Calculated properties

Q: What does transition-state theory on rev-vdW-DF2//r²SCAN+rVV10 give for the reaction PCl3 → PCl2* + Cl* on a-Al2O3 slab with 7.2 surface OH per nm² (1.11 nm² slab cell, gas phase at 10 Pa) (remark: this method missed its lab check on sticking probabilities; a lower path may exist; includes a surface proton's move; one patch of a glass that a learned potential made; other bonds change too; the product can fall back, so it assumes a further step that takes 1 s; the slab has a lower form; with estimated vibrations)?
A: The log10 of the net rate per site in s⁻¹ at 150 °C, ignoring competing reactions is -5.5, the log10 of the net rate per site in s⁻¹ at 250 °C, ignoring competing reactions is -4.9, the log10 of the net rate per site in s⁻¹ at 350 °C, ignoring competing reactions is -5.9 and the log10 of the net rate per site in s⁻¹ at 450 °C, ignoring competing reactions is -6.8.

Task: estimate the PBEsol result for polar orthorhombic (Pca21) ZrO2 with Ge on 6.25% of the cation sites, with the dopants filling adjacent cation planes in turn, normal to the polar phase's b axis (stress-free, Zr30Ge2O64 cell, uniform polarization reversal through the tetragonal structure) (remark: the same calculation in r2SCAN+rVV10 missed its lab check; real films switch at far lower fields).
Answer: ideal coercive field from the steepest point of the switching energy profile, forward 10.0 MV/cm and intrinsic Ec from the steepest slope of the path (backward) 10.0 MV/cm

Task: estimate the r²SCAN+rVV10 result for the etch step HF(g) → F (on 1 W) + H (on 3 W) (HF breaking its H-F bond) on bare WC(0001), ending in W (simulation cell with a 0.88 nm² cross-section parallel to the surface) (remark: not checked against measurements).
Answer: adsorption energy of the unreacted molecule (negative = exothermic) -0.44 eV and E(product) − E(separated reactants) -1.96 eV

Task: estimate the DD-PBE0 + transition-state theory with r²SCAN prefactors result for V_O defect in amorphous In-Ga oxide, In/Ga = 1/2 (model 8 (180 atoms/cell)) (remark: a learned potential made the glass; not checked against measurements; corrected for the glass's own relaxation; a lower path may be missing).
Answer: log10 D (cm²/s) at 100 °C, EF at the CBM, with trapping in charge state 0 -36.0, log10 D (cm²/s) at 200 °C, EF at the CBM, with trapping in charge state 0 -28.5, log10 D (cm²/s) at 300 °C, EF at the CBM, with trapping in charge state 0 -23.5 and log10 D (cm²/s) at 400 °C, EF at the CBM, with trapping in charge state 0 -20.0

Q: What does HSE06 ΔSCF give for an O atom (bonded to 3 Hf at 2.06 to 2.22 Å; 3.3 Å from the defect's centre; 2.6 Å into the amorphous HfO2 from the interface) at an O vacancy (charge +2; 0.3 Å into the amorphous Al2O3 from the interface) in a stack of amorphous HfO2 on amorphous Al2O3 (remark: atoms' shifts narrowly missed their lab check; one small model of the interface; includes a wider rearrangement of the stack; atoms move off their sites; the defect has rebonded away from its first site; not converged with the cell's size)?
A: The O 1s XPS peak shift toward higher binding energy from the average position inside the amorphous HfO2 before the defect is introduced is 0.85 eV.

Q: What does r2SCAN give for an O atom (bonded to 1 In and 2 Zn; 3.25 Å from the defect) at interstitial H (charge -1; as a hydroxyl; nearest metals Zn at 2.5 Å, Zn at 2.5 Å, In at 2.6 Å, Ga at 2.7 Å and Ga at 2.9 Å) in amorphous InGaZnO4 with a low mass density of 5.53 g cm⁻³ (remark: not checked against measurements; a learned potential made the glass; metals trap two of the electrons, and in HSE06 such forms are almost never as stable as charge +1; without the cell's charged background, about 0.2 eV higher per unit of positive charge; with the core hole its sign may differ)?
A: The O 1s BE shift (initial state only) vs. mean O BE of the defect-free film is -0.70 eV and the initial-state chemical shift of the O 1s XPS binding energy from the same atom's defect-free value is -0.76 eV.

Q: What does ωB97X-D3(BJ) give for gaseous HfH2Cl2⁺ (doublet, rearranged, cation of: dichlorodihydridohafnium)?
A: The zero-point vibrational energy (ZPVE) is 0.466 eV, the lowest vibrational frequency in the harmonic approximation is 87 1/cm and the highest harmonic vibrational frequency is 4086 1/cm.

Task: estimate the r2SCAN result for interstitial Cr at the coherent twin boundary on (111) in elemental silicon (Si) [Fd-3m] (net charge +1 e).
Answer: chromium Bader net charge at the most energetically favourable site within the fault 0.76 e, nearest-neighbor distance of Cr at the most stable fault site 2.471 Å, net atomic charge of Cr from Bader analysis, far from the fault 0.76 e and shortest interatomic distance to Cr at a site far from the fault 2.471 Å